fluorinated monoclinic HfO2(-111), with 18.3 F per nm², reaction Hf* + 4 F* + CF3COOH(g) → Hf vacancy + HfF3(CF3COO)(g) + HF(g) at a top Hf atom (originally bonded to already come out onto the surface, 6.3 Å from its site, and has 6 F), in a rebuilt form of the surface, 1.31 nm² cell / HSE06-D3(BJ)//r²SCAN+rVV10 (remark: r2SCAN+rVV10 missed its lab check on which materials etch; the surface has many rebuilt forms, and lower ones may exist; the surface is metastable, as it has a lower form) / overall reaction energy per atom removed 2.90 eV
W replacing In, plus added H, near the interface of an amorphous Al2O3 layer on amorphous In3GaZn2O8, 6.5 Å deep in a-In3GaZn2O8, measured from interface 1 / DFT (r2SCAN) (remark: one site in one model; not checked against measurements) / passivation reaction energy (negative if exothermic) exchanging atoms with H2 molecules (Fermi level at mid-gap of amorphous In3GaZn2O8) -0.76 eV
amorphous InGaZnO_x (In/Ga/Zn molar ratio 4/2/3), O atom (bonded to 2 In and 1 Zn; 3.75 Å from the defect) at an O vacancy holding one H (charge -1; as H on metal; the missing O was bonded to 1 In, 1 Ga and 2 Zn; nearest metals In at 1.4 Å, In at 2.1 Å, In at 2.1 Å, Zn at 3.0 Å and Ga at 3.4 Å) / LAK on r²SCAN geometries (remark: such values missed their lab check; a learned potential made the glass; metals trap two of the electrons, and in HSE06 such forms are almost never as stable as charge +1) / quadrupole coupling C_Q of ¹⁷O 4.90 MHz
cyclo[CH(SiCl2)CHCHCHCH] adsorbed on Si-terminated ZrSi2(021) (axes c < a < b) / rev-vdW-DF2 / shortest bond from adsorbate Si to surface Si 2.30 Å / shortest bond from adsorbate Cl to surface Zr 2.92 Å / shortest bond from adsorbate C to surface Si 1.99 Å / shortest bond from adsorbate C to surface Zr 2.86 Å / longest Cl-Si bond length within the adsorbate 2.14 Å / Si-C bond length within the adsorbate 1.92 Å
wurtzite AlN with Mg on 8.33% of the cation sites and Hf on 8.33% of the cation sites, (0001) film at 0% biaxial strain, one quasi-random Al40Mg4Hf4N48 cell / r²SCAN+rVV10 / mean Bader charge of Al 2.50 e / mean Bader charge of Mg 1.69 e / mean Bader charge of Hf 2.33 e / mean Bader charge of N -2.42 e
bcc Nb, point defect Zn_Nb / RPBE (remark: the same calculation in PBEsol missed its lab check) / isotropic principal value of the elastic dipole (positive if it expands the crystal) -3.1 eV
H_i in the W(110)/a-Al2O3/W(110) stack with 6.2 excess O per nm², 8.6 Å from the electrode's outermost atomic layer at interface 1, in the amorphous Al2O3, 8.8×10¹³ cm⁻² / DFT (r2SCAN) (remark: one site in one model) / charge state at the electrode's Fermi level -1 e / number of Bader electrons that the electrode gains from the defect -0.47 / Bader charge of the H atom -0.77 e / length of the H atom's shortest bond, to Al 1.6 Å
pseudomorphic Co/Pt(100), 3 monolayers / r²SCAN+rVV10 (remark: the program warned about an electronic state) / work function 4.06 eV / shortest distance from the first layer to substrate Pt 2.60 Å / Bader charge per atom of the first layer 0.29 e / magnitude of the top layer's Hirshfeld spin moment per atom 2.01 μB / top layer's d-band centre relative to the Fermi level -1.81 eV